DFT results

compound & case & method & remark & activation barrier from the adsorbed state [eV] & transition-state energy referenced to the reactants at infinite separation [eV] \\
\hline
Si(100)-(2×1):H with one H per dimer atom & reaction Si-H* + Ru(C6H6)(chd) → Si-Ru(chd)(C6H6·H)* (Ru(C6H6)(chd) = (benzene)(1,3-cyclohexadiene)ruthenium), simulation cell cross-section 1.18 nm² & r²SCAN+rVV10 & this method missed its lab check on barriers; a higher saddle may lie on the way; a lower path may exist; an unconfirmed saddle & 0.88 & 0.30 \\